Calculated properties

AM05 predicts that Zr2Si (space group P4/nmm) has a computed band gap of 0.00 eV. When Zr2Si (tetragonal, I4/mcm) is measured, the band gap is 0 eV (metallic, no gap).
TM gives Rh₈CuNi (space group P4/mmm) (1/1 SL) a density of states within about 0.4 eV of the Fermi level of 1.424 states/eV per atom.
vdW-DF-cx gives SrMg2Ge2 (space group I4/mmm) (remark: doubtful: it includes the strain energy of another functional's geometry) an energy of formation of -0.54 eV per atom.
DFT (PBEsol) gives BeAlGaTe₄ (space group P1) (2/2 SL) a mean electron mass of 0.37 electron masses.
DFT-LDA gives La2SeSF2 (space group P4mm) (1 + 1 superlattice) a computed band gap of 1.20 eV.
r2SCAN+rVV10 predicts that Ti₆SnPb (space group P3̄) (3/3 SL) has an energy of formation of -0.25 eV per atom.
HSE06 hybrid DFT predicts that ZrTiCo₄ (space group F4̄3m) has a volume of 12.4 Å³ per atom.
PET-OMat-S (machine-learned potential) gives CdY₃Al₂ (space group P4/mmm) an elastic constant C44 of 58.18 GPa, a highest zone-centre vibration of the computed cell of 227.8 cm⁻¹ and a Poisson's ratio (Hill average) of 0.286.
PET-MAD-S 1.6 (machine-learned potential) gives TaTi (space group P6̄m2) (3/3 SL) a volume of 18.0 Å³ per atom.
DFT (PBEsol) gives davemaoite (calcium metasilicate) (space group Pm3̄m) an energy of formation of -2.96 eV per atom. As measured, CaSiO3 (pseudowollastonite (α)) has a formation enthalpy of -377.4 kcal/mol (298 K).
r2SCAN meta-GGA gives Ti₃V₃MoFe (space group R3) (1/1 SL) a volume of 14.4 Å³ per atom.
DFT (PBEsol) gives CsRbKCu₃AsP (space group R3m) (1/1 SL) an elastic constant C33 of 47.19 GPa, an elastic constant C44 of 7.67 GPa, a highest zone-centre vibration of the computed cell of 367.9 cm⁻¹, a Poisson's ratio (Hill average) of 0.384, a longitudinal speed of sound in a polycrystal of 2.724 km/s and a transverse speed of sound in a polycrystal of 1.181 km/s.
r2SCAN+D3(BJ) predicts that TiSeHBr (space group R3m) has a volume of 16.7 Å³ per atom.
DFT (PBEsol) predicts that CrRu₂ZnGa (space group P4/mmm) (1/1 SL) has a volume of 13.1 Å³ per atom.
r2SCAN+rVV10 gives a 2D sheet of Co₂AsTe₂ (two monolayers in the same orientation, tellurium above cobalt) a density of states within about 0.2 eV of the Fermi level of 0.457 states/eV per atom and a binding energy of the two layers of 0.378 J/m².
PBEsol+DMFT gives BaSrFe₂Co₂P₄ (space group C222) (1/1 SL) a largest lasting moment of a d shell in the paramagnet of 0.175 μB, a largest instantaneous moment of a d shell of 1.711 μB and a mass enhancement of the quasiparticles of 1.235.
vdW-DF2 predicts that TiW₂Mn (space group P4/nmm) (remark: doubtful: it includes the strain energy of another functional's geometry) has an energy of formation of -0.05 eV per atom.
DFT (PBEsol) predicts that L12 Ni₃Sn has an energy of formation of -0.24 eV per atom. Measurements on Ni3Sn (P63/mmc) find a formation enthalpy of -97.3 kJ/mol (298 K).
PET-OMAD-S (machine-learned potential) predicts that Ca₂Ga₄SnGe (space group Cmmm) has a bulk modulus of 51 GPa.
PET-OMat-S (machine-learned potential) gives Ni₂ZrTi (space group C2/m) (2/2 SL) an energy of formation of -0.41 eV per atom.
AM05 predicts that Zn₂VSe₂S₂ (space group P4̄) (2/2 SL) has a density of states within about 0.4 eV of the Fermi level of 0.333 states/eV per atom, a spin polarisation near the Fermi level of 87.36 % and a largest spin moment on one atom of 1.004 μB.
Stillinger-Weber (force field) predicts that wurtzite cadmium telluride (space group P6₃mc) has a shear modulus (Hill average) of 19.94 GPa, a Young's modulus (Hill average) of 51.76 GPa, an elastic constant C11 of 70.58 GPa, an elastic constant C12 of 30.35 GPa, an elastic constant C13 of 26.96 GPa and an elastic constant C33 of 73.95 GPa. When CdTe (F-43m) is measured, the shear modulus is 14 GPa (polycrystal, 298 K). When CdTe (zincblende, F-43m) is measured, the Young's modulus is 37 GPa.
PET-MAD-S 1.6 (machine-learned potential) predicts that Ba₂Cu₂BiAs (space group P6̄m2) (1/1 SL) has a volume of 28.0 Å³ per atom.
PET-OMAD-S (machine-learned potential) gives Hf4ZrTiN2 (space group Cmmm) (2 + 2 superlattice) an energy of formation of -0.95 eV per atom.
DFT (PBEsol) gives LiMgYAg (space group Pmm2) (2/2 SL) a computed band gap of 0.00 eV.
r2SCAN meta-GGA gives Ni₃Pd₃Sn₂ (space group Pmm2) (1/1 SL) a density of states within about 0.4 eV of the Fermi level of 0.680 states/eV per atom.
r2SCAN meta-GGA gives Hf₃Zr₃Ru₄Ir₂ (space group Pmma) (2/2 SL) an energy of formation of -0.83 eV per atom.
HSE06 hybrid DFT gives CaYSe₂ (space group P4/mmm) a density of states within about 0.4 eV of the Fermi level of 0.270 states/eV per atom.
HSE06 hybrid DFT predicts that Sc₃Ru₂Fe (space group Cmmm) (remark: doubtful: it includes the strain energy of another functional's geometry) has an energy of formation of -0.50 eV per atom.
DFT (PBEsol) gives K₂TaNbO₆ (space group R3m) (2/2 SL) a volume of 12.7 Å³ per atom.
r2SCAN meta-GGA predicts that TaVSi₄ (space group P4/nmm) (2/2 SL) has an energy of formation of -0.36 eV per atom.
PET-MAD-S 1.6 (machine-learned potential) predicts that MgGeSbAs (space group I2₁2₁2₁) (1/1 SL) has a bulk modulus of 48 GPa.